Relaxed structures from a DFT study of these cases:
- a Si dangling bond (backed by two Si and one Ge) with added SH near the interface of HfO2/SiO2 on Si0.75Ge0.25(001) strained to Si
- a Si dangling bond (backed by two Si and one Ge) near the interface of HfO2/SiO2 on Si0.75Ge0.25(001) strained to Si

They can include metastable forms and reference structures, such as a clean host or a free molecule. Learned potentials proposed many of the starting structures, and made any amorphous part.

A periodic cell (Ge22H4Hf33O130SSi100), relaxed in r2SCAN:
290
Lattice="10.8885 0 0 0 10.8885 0 1.0626 -0.3853 38.1647" pbc="T T T"
O 2.837 2.767 0.079
O 8.304 8.138 0.127
Si 4.043 3.864 0.224
Si 9.471 9.272 0.201
Si 1.589 1.75 0.327
Si 1.992 7.058 0.294
Si 4.062 9.39 0.277
Si 7.2 6.982 0.401
Si 7.497 1.803 0.486
Si 9.136 3.573 0.484
Ge 2.82 0.057 1.538
Si 0.237 8.137 1.498
Si 8.508 0.052 1.634
Si 5.67 2.774 1.606
Si 3.064 5.507 1.638
Ge 5.58 8.181 1.626
Ge 8.296 5.39 1.732
Ge 0.06 2.755 1.762
Si 4.286 1.375 2.934
Ge 1.549 4.212 2.994
Si 9.8 6.79 2.959
Si 1.511 9.522 2.966
Ge 7.011 9.615 2.965
Si 6.908 4.092 3.131
Si 4.328 6.807 3.107
Si 9.758 1.294 3.172
Ge 8.392 8.16 4.343
Si 5.603 0.041 4.368
Ge 2.923 2.735 4.353
Si 8.336 2.713 4.424
Si 0.193 5.507 4.43
Si 2.902 8.199 4.365
Si 5.641 5.472 4.51
Si 0.249 10.842 4.465
Si 6.964 1.367 5.748
Si 1.579 1.367 5.798
Si 4.248 4.104 5.78
Si 9.724 4.096 5.774
Si 7.031 6.83 5.818
Si 1.556 6.853 5.751
Si 4.275 9.548 5.762
Si 9.73 9.519 5.77
Ge 8.342 0.002 7.131
Ge 5.6 2.717 7.14
Si 2.955 0.04 7.159
Si 11.086 2.731 7.152
Ge 2.894 5.48 7.156
Si 8.399 5.472 7.165
Ge 11.057 8.146 7.165
Si 5.644 8.193 7.159
Si 9.722 1.37 8.517
Si 1.531 4.103 8.543
Ge 6.988 4.12 8.534
Si 4.304 6.818 8.538
Ge 1.558 9.566 8.535
Si 4.281 1.368 8.58
Si 9.71 6.797 8.595
Si 6.994 9.534 8.555
Si 5.676 0.025 9.928
Si 11.021 0 9.899
Ge 8.346 2.699 9.944
Si 2.935 2.789 9.893
Si 11.081 5.444 9.944
Si 5.619 5.466 9.938
Ge 2.947 8.171 9.948
Si 8.343 8.18 9.937
Si 1.532 1.395 11.123
Si 4.297 4.107 11.348
Si 9.687 4.112 11.284
Si 1.546 6.801 11.321
Si 6.969 6.825 11.287
Si 9.678 9.542 11.339
Si 4.355 9.557 11.281
Si 6.988 1.341 11.389
Ge 2.929 0.097 12.494
Ge 11.041 2.656 12.545
Si 2.962 5.521 12.693
Ge 8.315 5.468 12.696
Ge 5.658 8.182 12.747
Si 11.071 8.175 12.668
Si 8.325 -0.025 12.789
Si 5.648 2.727 12.757
Ge 1.552 4.066 13.885
Si 1.616 9.586 13.863
Si 4.261 1.322 14.053
Si 9.754 1.315 14.065
Si 9.728 6.846 14.075
Si 6.972 4.089 14.169
Si 4.216 6.888 14.181
Ge 7.024 9.518 14.337
Si 2.629 2.496 15.232
Si 10.91 5.213 15.229
Si 0.53 0.171 15.296
Si 8.706 2.962 15.332
Si 3.224 8.743 15.328
Si 5.827 5.748 15.448
Si 5.016 10.391 15.357
Si 8.241 7.83 15.628
O 1.557 1.368 15.739
O 9.808 4.104 15.796
O 7.045 6.752 15.882
H 0.787 5.826 16.335
O 3.065 3.293 16.578
O 8.199 2.19 16.681
O 11.171 10.243 16.703
O 2.458 8.651 16.811
O 5.116 5.4 16.875
O 8.877 8.072 17.131
S 5.232 0.219 17.366
Si 1.266 9.366 17.675
H 6.103 10.165 17.764
Si 2.599 3.382 18.125
O 6.503 3.563 18.062
Si 7.881 2.722 18.176
O 1.083 3.999 18.234
O 10.03 5.914 18.169
Si 5.327 4.649 18.282
Si 9.779 7.502 18.366
O 11.209 8.252 18.374
O 9.25 3.473 18.66
O 2.664 1.91 18.755
O 3.841 4.208 18.795
Si 10.517 4.5 18.817
O 1.937 10.264 18.84
O 7.498 1.526 19.168
O 5.948 5.583 19.454
Si 2.062 0.753 19.685
O 9.002 7.747 19.8
O 0.562 1.277 20.058
O 6.684 10.083 20.158
Si 7.55 0.558 20.444
O 10.742 4.741 20.39
O 9.136 0.241 20.642
O 2.926 0.564 21.035
Si 6.393 5.19 20.965
Si 10.401 1.03 21.233
O 7.838 4.532 21.235
Si 9.2 7.992 21.396
Hf 6.004 8.8 21.482
O 5.291 4.156 21.596
O 6.39 6.661 21.673
O 7.078 1.222 21.828
O 3.256 5.753 21.825
O 10.371 8.951 21.76
Hf 9.723 4.463 21.991
O 4.154 8.226 22.044
O 10.037 2.415 22.075
O 9.325 6.578 22.244
O 7.861 8.571 22.226
O 2.857 3.135 22.324
O 1.555 7.693 22.315
Si 3.893 4.36 22.351
O 11.066 0.28 22.509
Si 3.019 7.18 22.532
O 5.398 10.273 22.744
Hf 3.148 1.029 22.944
O 11.297 4.812 23.31
Hf 0.7 9.229 23.293
Hf 7.585 6.632 23.498
O 2.593 9.949 23.455
Hf 6.58 0.844 23.711
O 4.902 1.95 23.75
O 1.599 1.811 23.903
O 3.844 4.594 24.009
O 6.473 5.003 23.98
Hf 10.441 1.535 24.129
O 8.863 4.859 24.112
O 8.414 1.973 24.179
O 3.35 7.202 24.209
O 5.883 7.61 24.203
Hf 1.851 3.825 24.336
Hf 4.441 9.189 24.294
O 11.466 7.821 24.826
Hf 10.433 6.026 24.897
O 10.639 10.594 24.899
O 8.734 7.446 24.951
Hf 5.042 5.916 25.145
O 6.222 10.138 25.061
O 3.719 0.327 25.227
Hf 7.506 3.601 25.175
O 11.002 3.07 25.422
O 1.383 5.473 25.631
O 6.581 1.665 25.714
Hf 4.541 2.191 25.886
O 2.719 3.007 26.064
O 5.59 4.005 26.09
Hf 2.159 7.309 26.174
O 3.718 8.764 26.196
O 6.702 6.263 26.483
O 3.762 6.014 26.67
O 8.604 9.761 26.687
O 9.791 5.985 26.771
Hf 6.819 -0.256 26.925
Hf 8.299 7.577 26.946
O 1.457 0.767 27.011
O 1.282 9.111 27.032
Hf 10.523 10.411 26.952
O 7.998 3.749 27.067
Hf 3.021 10.465 27.069
O 9.925 1.444 27.192
Hf 0.94 2.707 27.319
O 4.692 0.881 27.518
O 6.495 8.803 27.72
Hf 6.51 4.906 28.051
O 1.946 6.894 28.234
O 9.974 7.935 28.183
O 7.268 1.122 28.356
O 10.391 3.904 28.363
Hf 8.878 2.486 28.538
O 2.241 3.78 28.481
O 4.904 3.657 28.61
Hf 3.379 5.46 28.653
O 8.022 6.162 28.708
Hf 9.954 5.844 28.912
O 5.224 6.376 29.009
O 2.769 9.711 29.031
O 10.618 10.324 29.035
Hf 0.833 8.501 29.14
Hf 5.597 1.871 29.363
O 0.922 1.856 29.507
Hf 5.764 8.314 29.549
O 7.297 3.459 29.562
O 5.41 10.471 29.819
O 3.728 1.496 30.056
O 11.068 6.925 30.275
O 9.276 1.871 30.434
Hf 2.354 2.956 30.36
O 2.905 5.1 30.54
O 7.38 8.189 30.526
Hf 10.897 0.479 30.745
Hf 3.609 10.352 30.681
O 9.532 4.657 30.892
O 4.4 8.457 31.049
O 0.912 9.35 31.048
O 5.846 2.496 31.396
Hf 7.924 3.233 31.553
O 1.944 0.845 31.758
O 1.048 3.677 31.809
Si 10.57 4.493 32.111
Si 7.705 8.391 32.096
O 3.494 3.366 32.231
O 7.066 4.919 32.224
Hf 11.157 7.857 32.301
O 9.875 0.082 32.435
O 2.385 7.201 32.418
O 9.165 7.829 32.364
O 7.456 9.94 32.464
Hf 2.506 5.172 32.615
Si 4.827 2.589 32.671
O 7.798 1.693 32.785
O 11.226 5.801 32.781
O 6.492 7.579 32.911
O 3.207 9.825 32.858
O 4.258 1.104 33.04
Si 8.4 0.233 33.076
Si 2.744 0.464 33.147
O 4.715 5.93 33.093
Hf 4.046 7.938 33.118
O 9.744 3.574 33.207
Si 6.365 5.925 33.24
O 5.434 3.31 34.003
O 11.19 8.712 34.091
O 1.917 0.769 34.462
O 2.429 5.175 34.577
O 8.252 0.049 34.7
O 7.175 5.824 34.654
Si 9.966 3.421 34.87
O 3.407 7.588 34.974
O 11.495 2.873 35.204
O 8.775 2.492 35.409
O 9.627 4.9 35.411
O 9.249 7.456 35.394
O 3.476 2.533 35.478
Si 5.103 2.787 35.529
Si 10.748 8.125 35.519
Si 1.944 1.953 35.581
Si 8.479 6.047 35.61
Si 2.428 6.426 35.598
Si 7.792 1.224 35.708
O 6.18 1.552 35.662
O 11.809 6.959 35.879
O 5.437 3.781 36.781
O 10.807 9.199 36.769
O 1.846 1.263 37.043
O 2.834 5.851 37.067
O 7.864 5.97 37.111
O 8.114 0.759 37.212
H 5.777 9.578 37.235
H 10.698 3.624 37.331
O 4.009 7.907 37.968

A periodic cell (Ge22H4Hf33O130SSi100), relaxed in r2SCAN:
290
Lattice="10.8885 0 0 0 10.8885 0 1.0626 -0.3853 38.1647" pbc="T T T"
O 2.843 2.762 0.085
O 8.31 8.133 0.132
Si 4.049 3.859 0.23
Si 9.476 9.268 0.207
Si 1.594 1.746 0.331
Si 1.997 7.053 0.299
Si 4.068 9.385 0.283
Si 7.205 6.977 0.406
Si 7.502 1.798 0.492
Si 9.141 3.568 0.49
Ge 2.824 0.052 1.544
Si 0.241 8.132 1.503
Si 8.512 0.047 1.64
Si 5.675 2.768 1.612
Si 3.068 5.501 1.643
Ge 5.585 8.175 1.632
Ge 8.3 5.385 1.737
Ge 0.065 2.749 1.768
Si 4.291 1.37 2.94
Ge 1.554 4.206 2.999
Si 9.805 6.785 2.965
Si 1.516 9.517 2.972
Ge 7.016 9.608 2.971
Si 6.913 4.086 3.137
Si 4.332 6.801 3.113
Si 9.763 1.288 3.178
Ge 8.397 8.154 4.349
Si 5.608 0.034 4.374
Ge 2.927 2.729 4.358
Si 8.341 2.707 4.429
Si 0.197 5.501 4.436
Si 2.906 8.193 4.37
Si 5.645 5.466 4.516
Si 0.253 10.836 4.471
Si 1.583 1.361 5.803
Si 6.97 1.36 5.754
Si 4.252 4.098 5.786
Si 9.729 4.089 5.78
Si 1.561 6.846 5.756
Si 7.036 6.824 5.824
Si 4.279 9.541 5.767
Si 9.735 9.513 5.776
Ge 8.348 -0.005 7.137
Ge 5.604 2.708 7.144
Si 2.959 0.033 7.165
Si 0.202 2.724 7.158
Ge 2.898 5.473 7.162
Si 8.403 5.465 7.17
Ge 11.061 8.139 7.17
Si 5.648 8.186 7.163
Si 9.728 1.363 8.525
Si 1.535 4.096 8.548
Ge 6.992 4.11 8.538
Si 4.308 6.811 8.544
Ge 1.561 9.559 8.541
Si 4.284 1.361 8.586
Si 9.716 6.79 8.599
Si 6.997 9.527 8.559
Si 5.68 0.018 9.934
Si 11.027 -0.007 9.908
Ge 8.35 2.692 9.949
Si 2.937 2.781 9.9
Si 11.085 5.437 9.95
Si 5.622 5.455 9.94
Si 8.346 8.172 9.939
Ge 2.951 8.165 9.955
Si 1.54 1.385 11.134
Si 9.692 4.104 11.289
Si 1.551 6.794 11.327
Si 6.975 6.811 11.284
Si 9.679 9.534 11.344
Si 4.36 9.551 11.289
Si 6.991 1.334 11.395
Si 4.299 4.099 11.353
Ge 2.946 0.096 12.511
Ge 11.044 2.647 12.551
Si 2.963 5.512 12.699
Ge 8.322 5.463 12.7
Ge 5.665 8.166 12.741
Si 11.072 8.167 12.671
Si 8.325 -0.035 12.796
Si 5.649 2.719 12.762
Ge 1.555 4.055 13.892
Si 1.609 9.586 13.863
Si 4.28 1.319 14.083
Si 9.751 1.309 14.073
Si 9.732 6.839 14.083
Si 6.971 4.088 14.167
Si 4.221 6.882 14.183
Ge 7.024 9.499 14.336
Si 2.638 2.491 15.245
Si 10.91 5.201 15.235
Si 0.532 0.171 15.302
Si 8.699 2.958 15.334
Si 3.211 8.734 15.32
Si 5.017 10.352 15.364
Si 5.832 5.745 15.454
Si 8.244 7.823 15.637
O 1.564 1.362 15.748
O 9.804 4.094 15.804
O 7.059 6.734 15.89
H 0.787 5.813 16.342
O 3.062 3.303 16.585
O 8.175 2.192 16.686
O 11.17 10.242 16.709
O 2.46 8.655 16.813
O 5.12 5.394 16.879
O 8.889 8.07 17.134
H 6.417 0.261 17.474
S 5.185 10.619 17.484
Si 1.267 9.368 17.68
Si 2.604 3.385 18.133
O 6.495 3.558 18.082
Si 7.885 2.736 18.186
O 1.085 3.997 18.244
O 10.038 5.917 18.178
Si 5.326 4.656 18.292
Si 9.784 7.505 18.374
O 11.215 8.257 18.387
O 9.255 3.478 18.664
O 2.679 1.914 18.762
O 3.84 4.219 18.805
Si 10.525 4.505 18.826
O 1.951 10.272 18.835
O 7.5 1.514 19.151
O 5.955 5.588 19.46
Si 2.074 0.757 19.689
O 9.008 7.75 19.808
O 0.574 1.281 20.062
O 6.703 10.097 20.181
O 10.746 4.743 20.399
Si 7.559 0.572 20.454
O 9.146 0.264 20.65
O 2.935 0.563 21.04
Si 6.399 5.192 20.971
Si 10.417 1.041 21.242
O 7.845 4.533 21.237
Si 9.204 7.996 21.403
Hf 6.011 8.802 21.474
O 5.296 4.158 21.6
O 6.397 6.662 21.68
O 7.082 1.253 21.828
O 3.264 5.758 21.829
O 10.372 8.96 21.768
Hf 9.729 4.469 22.003
O 10.054 2.423 22.086
O 4.163 8.231 22.058
O 7.863 8.571 22.233
O 2.862 3.139 22.327
O 9.332 6.583 22.251
O 1.562 7.699 22.316
Si 3.899 4.363 22.354
O 11.08 0.286 22.514
Si 3.025 7.184 22.538
O 5.414 10.274 22.744
Hf 3.152 1.033 22.95
O 11.305 4.82 23.317
Hf 0.708 9.233 23.297
Hf 7.59 6.637 23.505
O 2.6 9.953 23.459
Hf 6.587 0.851 23.71
O 4.906 1.952 23.752
O 1.607 1.817 23.912
O 3.85 4.596 24.013
O 6.481 5.005 23.985
Hf 10.449 1.539 24.138
O 8.871 4.862 24.118
O 8.422 1.976 24.183
O 3.355 7.202 24.214
O 5.89 7.611 24.216
Hf 1.858 3.83 24.343
Hf 4.451 9.191 24.293
O 11.474 7.824 24.829
Hf 10.439 6.03 24.904
O 10.646 10.596 24.903
O 8.741 7.45 24.959
O 6.229 10.143 25.062
O 3.725 0.332 25.23
Hf 7.513 3.604 25.18
Hf 5.048 5.917 25.151
O 11.008 3.075 25.428
O 1.389 5.477 25.64
O 6.587 1.668 25.714
Hf 4.547 2.193 25.89
O 2.726 3.011 26.07
O 5.597 4.007 26.096
Hf 2.167 7.313 26.179
O 3.725 8.768 26.197
O 6.71 6.263 26.49
O 3.769 6.017 26.675
O 8.61 9.763 26.692
O 9.797 5.987 26.778
Hf 6.825 -0.254 26.927
O 1.463 0.77 27.015
Hf 8.306 7.579 26.953
O 1.289 9.113 27.037
Hf 10.529 10.413 26.957
O 8.005 3.75 27.073
Hf 3.028 10.468 27.071
O 9.931 1.446 27.195
Hf 0.947 2.709 27.325
O 4.699 0.883 27.521
O 6.502 8.806 27.723
Hf 6.517 4.907 28.057
O 1.955 6.897 28.239
O 9.98 7.937 28.189
O 7.274 1.124 28.358
O 10.397 3.905 28.369
Hf 8.884 2.486 28.543
O 2.247 3.783 28.487
O 4.911 3.659 28.616
Hf 3.386 5.463 28.659
O 8.029 6.164 28.715
Hf 9.961 5.845 28.918
O 5.231 6.378 29.014
O 2.776 9.713 29.035
O 10.626 10.326 29.04
Hf 0.84 8.503 29.145
Hf 5.604 1.872 29.367
O 0.928 1.858 29.511
O 7.304 3.459 29.567
Hf 5.77 8.317 29.554
O 5.417 10.473 29.824
O 3.735 1.498 30.06
O 11.075 6.926 30.28
O 9.283 1.872 30.438
Hf 2.361 2.958 30.365
O 2.912 5.102 30.546
O 7.386 8.19 30.53
Hf 10.904 0.48 30.75
Hf 3.615 10.353 30.685
O 9.539 4.658 30.898
O 4.407 8.459 31.053
O 0.919 9.351 31.053
O 5.853 2.496 31.401
Hf 7.931 3.233 31.557
O 1.951 0.846 31.763
O 1.055 3.678 31.814
Si 10.576 4.493 32.117
Si 7.711 8.392 32.1
O 3.501 3.367 32.236
O 7.073 4.919 32.229
Hf 11.164 7.857 32.305
O 9.882 0.082 32.439
O 2.392 7.202 32.423
O 9.171 7.83 32.368
O 7.462 9.94 32.468
Hf 2.513 5.173 32.62
Si 4.833 2.59 32.675
O 7.805 1.693 32.79
O 11.233 5.802 32.786
O 6.498 7.579 32.915
O 3.213 9.826 32.863
O 4.264 1.104 33.045
Si 8.407 0.233 33.081
O 4.722 5.931 33.098
Hf 4.053 7.939 33.123
Si 2.75 0.464 33.151
O 9.752 3.574 33.213
Si 6.371 5.925 33.245
O 5.44 3.31 34.008
O 11.195 8.711 34.096
O 1.922 0.769 34.466
O 2.436 5.174 34.582
O 8.259 0.048 34.704
O 7.181 5.824 34.658
Si 9.973 3.42 34.875
O 3.413 7.587 34.98
O 11.501 2.872 35.21
O 8.782 2.491 35.415
O 9.633 4.899 35.417
O 9.255 7.455 35.399
O 3.483 2.531 35.483
Si 5.11 2.785 35.534
Si 10.754 8.123 35.525
Si 1.95 1.951 35.586
Si 8.484 6.045 35.615
Si 2.434 6.425 35.603
Si 7.799 1.223 35.712
O 6.187 1.55 35.666
O 11.816 6.958 35.883
O 5.443 3.777 36.787
O 10.812 9.196 36.775
O 1.852 1.26 37.048
O 2.84 5.848 37.072
O 7.869 5.967 37.116
O 8.12 0.756 37.216
H 5.783 9.572 37.241
H 10.703 3.619 37.337
O 4.014 7.903 37.974

A periodic cell (Ge22H4Hf33O130SSi100), relaxed in HSE06:
290
Lattice="10.8885 0 0 0 10.8885 0 1.0626 -0.3853 38.1647" pbc="T T T"
O 2.837 2.752 0.106
Si 4.04 3.847 0.239
O 8.305 8.129 0.155
Si 9.471 9.259 0.216
Si 1.59 1.735 0.34
Si 1.991 7.055 0.3
Si 4.058 9.384 0.291
Si 7.198 6.976 0.413
Si 7.489 1.792 0.505
Si 9.124 3.555 0.506
Si 0.236 8.127 1.51
Ge 2.818 0.046 1.557
Si 8.504 0.039 1.643
Si 5.665 2.762 1.624
Si 3.059 5.498 1.641
Ge 5.574 8.17 1.638
Ge 8.29 5.379 1.746
Ge 0.054 2.74 1.772
Si 4.284 1.364 2.949
Ge 1.544 4.203 2.997
Si 9.8 6.778 2.966
Si 1.506 9.51 2.978
Ge 7.007 9.604 2.974
Si 6.901 4.08 3.144
Si 4.322 6.792 3.116
Si 9.753 1.279 3.181
Ge 8.389 8.147 4.346
Si 5.599 0.029 4.377
Ge 2.916 2.726 4.356
Si 8.333 2.701 4.427
Si 0.187 5.495 4.436
Si 2.898 8.187 4.369
Si 5.635 5.46 4.519
Si 0.244 10.83 4.474
Si 6.961 1.355 5.75
Si 1.573 1.356 5.801
Si 4.242 4.093 5.784
Si 9.72 4.083 5.776
Si 1.552 6.842 5.751
Si 7.027 6.819 5.822
Si 4.27 9.535 5.765
Si 9.726 9.507 5.773
Ge 8.34 -0.009 7.131
Ge 5.594 2.702 7.138
Si 2.951 0.03 7.158
Si 11.081 2.72 7.152
Ge 2.888 5.47 7.156
Si 8.395 5.46 7.163
Ge 11.053 8.133 7.165
Si 5.64 8.182 7.158
Si 9.721 1.359 8.517
Si 1.524 4.091 8.54
Ge 6.983 4.106 8.529
Si 4.301 6.807 8.536
Ge 1.553 9.556 8.532
Si 4.274 1.355 8.579
Si 9.706 6.784 8.592
Si 6.988 9.523 8.551
Si 5.672 0.013 9.923
Si 11.018 -0.011 9.896
Ge 8.341 2.687 9.94
Si 2.927 2.778 9.888
Si 11.077 5.432 9.939
Si 5.612 5.451 9.927
Ge 2.945 8.163 9.945
Si 8.338 8.169 9.926
Si 1.531 1.382 11.117
Si 4.29 4.096 11.338
Si 9.685 4.102 11.275
Si 1.542 6.792 11.313
Si 6.964 6.808 11.265
Si 4.355 9.548 11.277
Si 9.671 9.531 11.328
Si 6.98 1.329 11.384
Ge 2.939 0.096 12.494
Ge 11.034 2.642 12.534
Si 5.638 2.716 12.745
Si 2.96 5.514 12.681
Ge 8.312 5.463 12.679
Ge 5.659 8.161 12.726
Si 11.063 8.164 12.652
Si 8.317 -0.04 12.777
Si 1.602 9.583 13.84
Ge 1.548 4.055 13.867
Si 4.27 1.318 14.066
Si 9.74 1.304 14.053
Si 6.961 4.087 14.142
Si 9.721 6.839 14.061
Si 4.216 6.881 14.168
Ge 7.019 9.492 14.315
Si 2.626 2.491 15.223
Si 10.895 5.197 15.205
Si 0.525 0.17 15.275
Si 8.684 2.957 15.308
Si 3.205 8.735 15.294
Si 5.012 10.348 15.334
Si 5.83 5.742 15.436
Si 8.238 7.819 15.621
O 1.55 1.364 15.71
O 9.788 4.092 15.761
O 7.055 6.731 15.864
H 0.76 5.802 16.321
O 3.041 3.298 16.566
O 8.161 2.201 16.664
O 11.171 10.246 16.683
O 2.458 8.664 16.787
O 5.13 5.384 16.862
O 8.885 8.063 17.116
H 6.415 0.266 17.43
S 5.194 10.603 17.448
Si 1.267 9.375 17.653
Si 2.593 3.39 18.114
O 6.493 3.552 18.08
Si 7.885 2.738 18.167
O 1.083 4.012 18.235
O 10.045 5.928 18.173
Si 5.324 4.65 18.277
Si 9.786 7.513 18.358
O 11.214 8.266 18.357
O 9.251 3.49 18.631
O 2.655 1.922 18.747
O 3.836 4.214 18.777
Si 10.52 4.511 18.813
O 1.946 10.278 18.81
O 7.517 1.513 19.133
O 5.943 5.58 19.45
Si 2.058 0.759 19.669
O 9.023 7.765 19.795
O 11.445 1.266 20.049
O 6.693 10.105 20.165
Si 7.55 0.576 20.439
O 10.725 4.731 20.387
O 9.132 0.264 20.654
O 2.92 0.577 21.018
Si 6.383 5.194 20.964
Si 10.406 1.038 21.234
O 7.824 4.539 21.241
Si 9.198 7.995 21.393
Hf 6.002 8.803 21.452
O 5.276 4.172 21.596
O 6.377 6.665 21.667
O 7.066 1.256 21.808
O 3.249 5.772 21.834
O 10.355 8.954 21.793
Hf 9.712 4.47 21.994
O 10.047 2.421 22.076
O 4.16 8.239 22.054
O 9.316 6.579 22.232
O 7.849 8.56 22.208
O 2.851 3.157 22.327
O 1.564 7.72 22.313
Si 3.885 4.379 22.355
O 11.072 0.289 22.506
Si 3.021 7.2 22.538
O 5.43 10.261 22.739
Hf 3.129 1.046 22.927
O 11.279 4.816 23.316
Hf 0.706 9.244 23.299
O 2.604 9.969 23.448
Hf 7.575 6.641 23.491
Hf 6.578 0.857 23.692
O 4.883 1.936 23.736
O 1.592 1.833 23.893
O 3.84 4.607 24.01
O 6.47 5.013 23.99
Hf 10.442 1.552 24.124
O 8.855 4.87 24.108
O 8.411 1.987 24.174
O 3.35 7.217 24.21
O 5.881 7.61 24.218
Hf 1.845 3.841 24.342
Hf 4.449 9.2 24.29
O 11.465 7.834 24.826
Hf 10.425 6.039 24.895
O 8.728 7.443 24.948
O 10.644 10.616 24.9
O 6.221 10.159 25.059
O 3.713 0.333 25.24
Hf 7.499 3.613 25.181
Hf 5.042 5.92 25.155
O 11.005 3.073 25.426
O 1.375 5.49 25.623
O 6.571 1.683 25.688
Hf 4.533 2.189 25.871
O 2.714 3.015 26.059
O 5.584 4.011 26.096
Hf 2.159 7.32 26.176
O 3.71 8.777 26.19
O 6.699 6.268 26.494
O 3.755 6.028 26.674
O 8.611 9.767 26.686
O 9.786 5.997 26.771
Hf 6.827 -0.246 26.919
Hf 8.302 7.58 26.948
O 1.46 0.774 27.022
O 1.282 9.121 27.039
Hf 10.53 10.428 26.954
O 7.986 3.753 27.076
Hf 3.022 10.471 27.078
O 9.931 1.457 27.205
Hf 0.938 2.712 27.325
O 4.694 0.901 27.514
O 6.507 8.822 27.726
Hf 6.51 4.917 28.061
O 1.944 6.901 28.232
O 9.975 7.931 28.186
O 7.262 1.138 28.344
O 10.387 3.912 28.366
Hf 8.874 2.496 28.543
O 2.241 3.783 28.485
O 4.908 3.68 28.633
Hf 3.379 5.467 28.656
O 8.025 6.171 28.71
Hf 9.956 5.855 28.911
O 5.217 6.395 29.01
O 2.772 9.715 29.041
O 10.622 10.326 29.032
Hf 0.832 8.507 29.141
Hf 5.595 1.881 29.363
O 0.92 1.865 29.522
O 7.297 3.461 29.572
Hf 5.769 8.331 29.555
O 5.406 10.481 29.811
O 3.732 1.505 30.061
O 11.066 6.931 30.276
O 9.266 1.866 30.431
Hf 2.356 2.966 30.365
O 2.895 5.1 30.54
O 7.38 8.209 30.538
Hf 10.892 0.48 30.745
Hf 3.614 10.364 30.687
O 9.541 4.641 30.918
O 0.897 9.352 31.048
O 4.416 8.479 31.061
O 5.854 2.489 31.407
Hf 7.928 3.232 31.562
O 1.947 0.838 31.762
O 1.063 3.679 31.825
Si 10.583 4.486 32.131
Si 7.714 8.4 32.103
O 3.509 3.379 32.224
O 7.073 4.914 32.246
Hf 11.16 7.856 32.305
O 9.88 0.09 32.439
O 2.398 7.206 32.423
O 9.172 7.837 32.362
O 7.467 9.944 32.483
Hf 2.516 5.18 32.618
Si 4.829 2.591 32.675
O 7.814 1.697 32.796
O 11.241 5.802 32.778
O 6.508 7.582 32.918
O 3.214 9.832 32.863
O 4.25 1.111 33.038
Si 8.412 0.239 33.087
O 4.733 5.945 33.104
Hf 4.056 7.945 33.126
Si 2.743 0.465 33.151
O 9.774 3.574 33.238
Si 6.38 5.933 33.252
O 5.425 3.3 34.015
O 11.185 8.703 34.1
O 1.917 0.773 34.465
O 2.442 5.189 34.578
O 8.264 0.052 34.709
O 7.186 5.833 34.665
Si 9.982 3.416 34.897
O 3.421 7.596 34.981
O 11.508 2.869 35.24
O 8.795 2.482 35.427
O 9.626 4.89 35.439
O 9.263 7.444 35.412
O 3.484 2.514 35.496
Si 5.107 2.772 35.54
Si 10.757 8.119 35.531
Si 1.952 1.939 35.599
Si 8.485 6.043 35.627
Si 2.444 6.436 35.601
Si 7.804 1.223 35.719
O 6.194 1.549 35.663
O 11.828 6.966 35.885
O 5.437 3.755 36.799
O 10.808 9.184 36.787
O 1.861 1.239 37.054
O 2.843 5.858 37.07
O 7.863 5.973 37.123
O 8.109 0.762 37.226
H 5.773 9.573 37.25
H 10.676 3.601 37.35
O 4 7.91 37.986
